* MnPt7 [I4/mmm, tetragonal], +2.25% uniaxial deformation along [001], cell otherwise fixed: DFT-PBEsol (remark: doubtful: the k-mesh, or the interpolation on it, may be too coarse) average nearest-neighbor distance 2.766 angstrom, distance from manganese to the closest atom in its first coordination shell 2.766 angstrom, maximum first-shell bond length around manganese 2.783 angstrom
* BaGa2B2O7 [R32, rhombohedral]: TM formation energy -2.3 eV atom⁻¹
* ordered KSbS0.5Se1.5 [P1, triclinic]: DFT-PBEsol calculated band gap 1.1 eV
* C3I3N3 [R-3c, rhombohedral]: HSE06+D3 a-axis lattice constant 7.994 angstrom, lattice constant c 23.00 angstrom, mass per unit volume 3.590 g/cm³, average nearest-neighbor distance 1.578 angstrom, distance from carbon to the closest atom in its first coordination shell 1.328 angstrom, maximum first-shell bond length around carbon 1.328 angstrom
* Co2AgCu [Cm, monoclinic]: hybrid DFT (HSE06) (remark: doubtful: the cells may be in different spin or electronic states, so their differences needn't come from the stated change) net magnetization 1.0 μ_B/atom
* PtCo2CuRuAl5 [Cm, monoclinic], +1.5% axial strain in the [010] direction: DFT-PBEsol mean density of states in a window of roughly ±0.2 eV centred on EF 0.614 states/eV per atom, strain-induced change in total energy 1.996 meV per atom, applied uniaxial stress (σ > 0 for tension) 3.144 GPa
* VSnPtSe6 [Cm, monoclinic], spin-polarized, FM: rVV10 a-axis lattice constant 19.96 angstrom, lattice parameter b 3.767 angstrom, lattice constant c 5.609 angstrom, mass per unit volume 6.604 g/cm³, average nearest-neighbor distance 2.575 angstrom, cell angle beta (conventional cell) 91.33 deg
* 1T-HfSe2 [P-3m1, trigonal], +3% uniaxial deformation along [0001], cell otherwise fixed: MACE-MPA-0+D3(BJ) (machine-learned potential) strain-induced change in total energy 1.823 meV per atom, applied uniaxial stress (σ > 0 for tension) 0.696 GPa
* RuCo3Ni3 [R3m, rhombohedral]: DFT-PBEsol net magnetization 0.9 μ_B/atom
* ZnSnBi2 [P4/mmm]: DFT (LDA) (remark: doubtful) mean density of states in a window of roughly ±0.2 eV centred on EF 0.535 states/eV per atom, average Fermi velocity 9.041 10⁵ m/s
* CuSn2Sb3 [Cc, monoclinic]: DFT-PBEsol formation energy 0.1 eV atom⁻¹
* Mg2Pb3S3Se2 [Imm2, orthorhombic], -1% biaxial strain parallel to (001): DFT (r2SCAN) harmonic average of the effective mass of holes over crystal directions 0.253 mₑ, strain-induced change in total energy 1.745 meV per atom, mean biaxial stress (tension positive) -1.130 GPa